## ScNiSi3 (Cmmm)
r2SCAN results
formation energy: -0.64 eV atom⁻¹

## monoclinic KLi3Se6U2 (C2/m)
r2SCAN+rVV10 results
formation energy: -1.45 eV atom⁻¹

## CsTl2YF6 (R-3)
r2SCAN results
formation energy: -3.10 eV atom⁻¹

## CrMn2NiN (P-4m2)
r2SCAN results
formation energy: -0.34 eV atom⁻¹

## orthorhombic B3NiTa (Cmcm)
r2SCAN results
formation energy: -0.52 eV atom⁻¹

## CeCuOS (P4/nmm)
r2SCAN results
formation energy: -2.22 eV atom⁻¹

## type III GdKO12P4
r2SCAN results
formation energy: -2.65 eV atom⁻¹

## cubic CuTe8V4 (F-43m)
r2SCAN+rVV10 results
formation energy: -0.46 eV atom⁻¹

## monoclinic Al3C3Mn4Nb2 (C2/c)
r2SCAN results
formation energy: -0.34 eV atom⁻¹

## monoclinic La6Ni2Rh (P21/c)
r2SCAN results
formation energy: -0.30 eV atom⁻¹

## C7H9N3O4 (P-1)
r2SCAN+rVV10 results
formation energy: -0.35 eV atom⁻¹

## monoclinic Cl2La4OsRh (P2/m)
r2SCAN+rVV10 results
formation energy: -1.28 eV atom⁻¹